Calculated properties

HSE run on m-hafnium(IV) oxide, tantalum–magnesium defect pair (Ta_Hf–Mg_Hf), charge 0, spin 1/2, about C1 symmetry, nucleus: O with 3 Hf at 2.03 to 2.15 Å, 2.81 Å from the atom with the most spin (remark: this charge is never the stable one) finished: isotropic hyperfine interaction with the oxygen-17 nucleus = -6.70 MHz, ¹⁷O dipolar hyperfine coupling T (A∥ = a_iso + 2T) = -6.58 MHz, nuclear quadrupole coupling constant of ¹⁷O = -1.10 MHz, EFG asymmetry parameter η = 0.50, spin-up minus spin-down electron count in the atom's Voronoi cell = 0.036 electrons, s-orbital spin population in the atom's PAW sphere = 0.001 electrons
HSE06 on r²SCAN geometries run on amorphous 1:3:6 indium-gallium-zinc oxide, Ga atom (bonded to 5 O at 1.87 to 2.01 Å), defect-free, quenched sample 7 (remark: such values missed their lab check; a learned potential made the glass) finished: ⁷¹Ga quadrupolar coupling constant C_Q = -8.3 MHz
r²SCAN ΔSCF on r²SCAN+rVV10 geometries run on adsorbate-free W (110) facet, C atom (bonded to 3 H and N; one of 9 alike) of intact adsorbed Ta(NMe2)5, coverage 0.88 per nm² (remark: its lab check passed, but had no case like this; partly dissociated, with a bond stretched by over 18%; at best metastable, as a reacted form is lower) finished: C 1s BE (vs. E_F, one-point calibration to experiment) = 285.22 eV
HSE06 (partly with r²SCAN force constants) + T-matrix and Boltzmann transport run on zinc telluride (space group F-43m), indium dopant on a zinc site (In_Zn), charge +1, no free-carrier scattering (remark: the same calculation in r2SCAN missed its lab check on dopants that give free carriers; the defect's scattering is probably a little low; the change in the bonds probably reaches beyond the atoms calculated) finished: defect density threshold for 10% suppression of κ_ph at T = 300 K = 8.5e+19 cm⁻³
DD-RSH-CAM run on GaAlSb2 (space group P-4m2), Mo on Ga's site, an ordered alloy finished: shortest Mo–Sb bond length, q = +1 = 2.67 Å, off-center displacement of Mo (charge state +1) = 0.07 Å, shortest Mo–Sb bond length, q = 0 = 2.70 Å, off-center displacement of Mo (charge state 0) = 0.15 Å, shortest Mo–Sb bond length, q = -1 = 2.72 Å, off-center displacement of Mo (charge state -1) = 0.05 Å
harmonic transition-state theory on RPBE//rev-vdW-DF2 run on the reaction AlH3(N(CH3)3)* → AlH2(N(CH3)3)* + H* on Al-terminated γ-TiAl(110) precovered with 3.7 N(CH3)2 per nm², 1.37 nm² cell (remark: the layer rearranges into a higher form than its reference, and a lower one may exist; may be too fast, as any rise to the separated fragments isn't counted) finished: decadic logarithm of the reactive sticking coefficient at 300 °C in the absence of blocking by the layer = -8.0
r²SCAN run on molybdenum hemicarbide (space group Pbcn), indium diffusion via vacancies, on Mo's site, paired with a vacancy of Mo, axes a < c < b (remark: not checked against measurements; activation energies built on it missed their lab check) finished: activation energy for migration in three dimensions = 3.09 eV, highest transition-state energy among the impurity hops, referenced to the ground-state impurity–vacancy complex = 0.92 eV
LAK on r²SCAN geometries run on a-In-Zn-O (cation ratio In:Zn = 1:1), Zn atom (bonded to 4 O and 1 H; to 4 O without the defect; 2.19 Å from the defect) at interstitial H (charge -1; as H on metal; nearest metals Zn at 1.6 Å, In at 1.9 Å, Zn at 2.2 Å, In at 3.2 Å and In at 3.2 Å) (remark: such values missed their lab check; a learned potential made the glass; usually not the lowest form at this charge) finished: zinc-67 quadrupolar coupling C_Q = -14.4 MHz
LAK on r²SCAN geometries run on Si-doped GaP (F-43m, 3.9×10²⁰ cm⁻³, 1.56% of Ga sites substituted), periodic array of neutral dopants, at the undoped r2SCAN lattice, no spin-orbit coupling (remark: not checked against measurements) finished: v_doped/v_undoped (band velocity at the Fermi surface, supercell folding corrected) = 0.94, Bloch spectral weight of the unfolded band at the Fermi level E_F = 81 %, contribution of silicon orbitals to the band on the Fermi surface (FS) = 4.7 %, pre-doping band weight on the replaced atom at E_F = 1.0 %
PBEsol on HSE06 geometries run on rutile SnO2 (space group P42/mnm), Mn on Sn's site, charge +1, spin 2, about C2v symmetry, nucleus: Sn with 6 O at 2.05 to 2.11 Å, 3.59 Å from the atom with the most spin, mean of 2 alike (remark: the isotropic part lacks core polarization) finished: ¹¹⁹Sn isotropic hyperfine parameter = -16.0 MHz, ¹¹⁹Sn dipolar hyperfine coupling T (A∥ = a_iso + 2T) = -1.18 MHz
r²SCAN molecular dynamics run on uncovered Cu(100) substrate, one impact of a neutral 25 eV Ar atom, incident along the normal, on a line that passes 0.95 Å from Cu at the top and 1.75 Å from Cu at the top, slab at 0 K, depths below the host's highest atom, negative above it (remark: one trajectory, not a mean) finished: projectile depth position (t = 1.2 fs) = -3.87 Å, projectile depth position (t = 7.1 fs) = -3.22 Å, projectile depth position (t = 13 fs) = -2.57 Å, projectile depth position (t = 19 fs) = -1.92 Å, projectile depth position (t = 25.3 fs) = -1.28 Å, projectile depth position (t = 29.9 fs) = -0.92 Å
PW6B95-D3(BJ)//ωB97X-D3(BJ) run on reactant adduct in the vapor-phase protolysis step Al(CH3)3 + CH3CH2OH → Al(CH3CH2O)(CH3)2 + CH4, singlet (remark: not checked against measurements) finished: relative enthalpy ΔH at 298 K (isolated reactants taken as zero) = -80.4 kJ mol⁻¹
PBEsol on HSE06 geometries run on zinc-blende Si0.5Ge0.5, nickel dopant on a silicon site (Ni_Si), an ordered alloy, charge -2, spin 1, about C3v symmetry, nucleus: Si with 4 Ge at 2.38 to 2.41 Å, 4.02 Å from the atom with the most spin, mean of 3 alike (remark: not a gapped ground state in this method; rough, as it's sensitive to the k-mesh; the isotropic part lacks core polarization) finished: ²⁹Si Fermi contact term = -5.89 MHz, ²⁹Si anisotropic hyperfine parameter b (with A∥ = a + 2b) = -1.43 MHz
r²SCAN run on SrTiO3 in the cubic Pm-3m structure with 6.25% of the Ti atoms replaced by Hf (1.0×10²¹ cm⁻³), periodic array of neutral dopants, at the undoped r2SCAN lattice (remark: not checked against measurements; forms that distort the whole host were lower) finished: ⟨Δa/a⟩ expected on full cell relaxation = 0.320 %, dopant lattice expansion coefficient β = (Δa/a)/N = 3.05 Å³, computed E_g(strained) − E_g(unstrained) for the dopant-induced lattice strain alone = -0.022 eV
r²SCAN+rVV10 run on F at the coincidence interface of Ru(0001) with two sheets of graphene, most stable site, one solute atom per 0.82 nm², matched at 13:16 surface cells, rotated by 13.9°, graphene strained by -1% and -1% (remark: an idealized interface, with no sites tried inside the graphene) finished: nearest Ru neighbor distance of the F solute = 2.07 Å, nearest C neighbor distance of the F solute = 2.49 Å, net atomic charge of the F solute (Bader) = -0.69 e, fluorine solute atomic volume from Voronoi analysis = 14.4 Å³
r²SCAN run on zinc-blende-type AlN alloyed with In and La at cation fractions of 16.7% and 16.7%, respectively, stress-free, one quasi-random Al32In8La8N48 cell (remark: not checked against measurements) finished: a = 4.663 Å
r²SCAN run on hexagonal gallium mononitride, magnesium–boron defect pair (Mg_Ga–B_Ga), in its lowest form at each charge (remark: not checked against measurements) finished: minimum eigenvalue of the elastic dipole tensor P(q = -1), electron chemical potential at the VBM (positive for a defect that expands the host) = -14.3 eV, P_2 (principal elastic dipole components ordered P_1 ≤ P_2 ≤ P_3, positive = expansive), q = -1, E_F = E_VBM = -12.1 eV, highest principal component of the elastic dipole tensor, P_max (charge state -1, Fermi level at the valence band maximum, positive for expansion of the host) = -11.5 eV
PBE0-D3(BJ)//ωB97X-D3(BJ) run on electron-impact cracking of Co(CF3)(CO)4 gas to Co(CF3)(CO)3⁺ + CO + 2e⁻ (remark: not checked against measurements; the double hybrid and the other functionals disagree) finished: E_th (thermochemical, 0 K) = 9.20 eV
r²SCAN run on amorphous 2:3:1 indium-gallium-zinc oxide, Zn atom (bonded to 4 O; 2.96 Å from the defect) at an O vacancy (charge +2; the missing O was bonded to 1 In and 2 Ga; nearest metals Ga at 2.2 Å, In at 2.2 Å, Ga at 2.8 Å, Zn at 3.0 Å and In at 3.1 Å) (remark: not checked against measurements; a learned potential made the glass; without the cell's charged background, about 0.2 eV higher per unit of positive charge; with the core hole its sign may differ) finished: initial-state zinc 1s core-electron binding energy minus its mean value in the film without defects = 0.18 eV, initial-state Zn 1s core-level binding energy shift relative to the same atom in the defect-free structure = -0.12 eV
r²SCAN+rVV10 run on Si(100)-2×1 saturated with one NH2 and one H per dimer (NH2 groups aligned on one side of the row), band of the C-H stretch of CH2 bonded to C and N (the higher in wavenumber of 2 such; 3 modes per cell) at the reacting site after the step N-H* + Hf(NEtMe)4 → N-Hf(NEtMe)3* + HNEtMe, 1.2 nm² cell (remark: the product may have lower forms) finished: mean harmonic wavenumber weighted by IR intensity = 2999 cm^-1, 0→1 transition wavenumber (Morse oscillator estimate) = 2867 cm^-1, harmonic vibrational frequency upon H-to-D isotopic substitution = 2215 cm^-1
transition-state theory on PBEsol run on single Mn adatom at a close-packed step on vicinal Ta(110) (remark: the same calculation in r2SCAN+rVV10 missed its lab check on barriers; functionals disagree on its spin) finished: Γ_edge per path for hops along the step foot at 25 °C = 130000 s⁻¹, Γ_edge per path for hops along the step foot at 100 °C = 3.9e+06 s⁻¹, Γ_edge per path for hops along the step foot at 250 °C = 2e+08 s⁻¹, Γ_edge per path for hops along the step foot at 400 °C = 1.8e+09 s⁻¹
HSE06 on r²SCAN geometries run on a-Ga-Zn-O (cation ratio Ga:Zn = 1:2), Zn atom (bonded to 4 O; 3.85 Å from the defect) at an O vacancy with one H 3.9 Å away (charge -1; as H on metal; the missing O was bonded to 4 Zn; the metals nearest to the vacant site are Zn at 1.6 Å, Zn at 1.8 Å, Zn at 1.9 Å, Zn at 2.1 Å and Zn at 2.9 Å) (remark: such values missed their lab check; a learned potential made the glass; it may ionize in a larger cell; metals trap two of the electrons, and in HSE06 such forms are almost never as stable as charge +1) finished: zinc-67 quadrupolar coupling C_Q = 31.5 MHz
r²SCAN+rVV10 run on WO3 glass, one He atom, at one cell's lowest site, centred 3.6 Å from the nearest atom of the undisturbed glass, closest contact He to O 3.58 Å, at rest (remark: a learned potential made the glass; bonds of the glass change; its cells are open ones, with large voids; counted from a lower form of the glass) finished: Bader effective charge of helium = 0.00 e, greatest distance moved by any atom of the glass = 0.47 Å, strain energy E_strain of the host glass = 0.00 eV
GGA-PBEsol run on amorphous phase of CoSi, melt-quenched, begun with parallel moments (remark: a learned potential made the glass) finished: approximate fractional Co character of the projected DOS at ε_F = 94 %, approximate fractional Si character of the projected DOS at ε_F = 6 %
HSE run on ZB gallium monoarsenide, vacancy–tin defect pair (V_As–Sn_Ga), net spin 1 μB at charge +1 and 0 μB at charge 0, in a metastable form at charge +1 (remark: one charge is never the lowest (negative U); from an extrapolated curve; such barriers missed their lab check, and real ones can be far lower) finished: height of the crossing point above the initial-state minimum in the configuration coordinate diagram, hole capture at q = 0 = 0.00 eV
r²SCAN run on amorphous Ga-Zn oxide (Ga:Zn = 1:1), Ga atom (neighbours O at 1.89, 1.96, 2.10, 2.17 and 2.27 Å; H at 1.63 Å; nearest metal Ga at 2.97 Å; 1.63 Å from the defect) at interstitial H (charge -1; as H on metal; nearest metals Ga at 1.6 Å, Zn at 2.2 Å, Ga at 2.5 Å, Zn at 2.9 Å and Zn at 3.0 Å) (remark: not checked against measurements; a learned potential made the glass; usually not the lowest form at this charge; without the cell's charged background, about 0.2 eV higher per unit of positive charge; with the core hole its sign may differ) finished: initial-state gallium 1s core-electron binding energy minus its mean value in the film without defects = -0.03 eV, initial-state Ga 1s core-level binding energy shift relative to the same atom in the defect-free structure = -0.44 eV
ωB97X-D3(BJ) run on the gas-phase reaction Ru(cyclo[CHCHCHCHN])(EtCp) + C6H5OH → Ru(OC6H5)(cyclo[CHCHCHCHN]) + EtCpH, second reactant: a molecular model of a phenolic hydroxyl; surface modeled: an oxidised carbon mask, or a resist; EtCpH: 1-ethylcyclopentadiene (remark: the new group bends back onto the metal, which a surface may not allow) finished: Ru-O distance (new bond, first product) = 2.01 Å, Mayer bond order (MBO) of the newly formed Ru–O bond in the first product = 0.62, Ru Hirshfeld charge (first product) = 0.35 e
PW6B95-D3(BJ)//ωB97X-D3(BJ) run on reactant complex of the gas-phase oxidative addition Ru(C2H5)Cp(CO) + HF → RuH(C2H5)CpF(CO), singlet (remark: not checked against measurements) finished: relative enthalpy ΔH at 298 K (isolated reactants taken as zero) = -32.4 kJ mol⁻¹
HSE06-D3(BJ) on r²SCAN+rVV10 geometries run on bilayer of GaSe-type In2SeTe (Se-In-In-Te from the bottom) in AbbA BccB stacking, sites lettered from the bottom, anions in capitals (remark: not checked against measurements) finished: potential step ΔV (upper minus lower vacuum) = 495.1 mV
CCSD(T)//ωB97X-D3(BJ) run on the gas-phase dissociative electron attachment e⁻ + InMe(NHtBu) → InMe⁻ + NHtBu (remark: not checked against measurements) finished: E_th (thermochemical, 0 K) = 1.25 eV
DLPNO-CCSD(T)/CBS//B3LYP-D4 plus ωB97M-V/SMD solvation run on aqueous cleavage of the Si-C bond of Si(OH)3-CH2F (a cluster model of a low-k film, as made or after a plasma) by water, 3 further explicit waters, in pure water, associative path (remark: this method missed its lab check; in ωB97M-V/SMD it lies below a neighboring minimum, so is no barrier from that side) finished: first transition-state Gibbs energy referenced to infinitely separated reactants (silicon–oxygen bond formation and 2 hydrogen transfers, 25 °C) = 91.2 kJ mol⁻¹
r²SCAN run on anatase TiO2 (I41/amd) containing 4.6×10²⁰ cm⁻³ substitutional Sb on Ti sites (1.56% site fraction), periodic array of neutral dopants, at the undoped r2SCAN lattice, no spin-orbit coupling (remark: not checked against measurements) finished: Fermi energy E_F above the conduction-band minimum (CBM) = 0.207 eV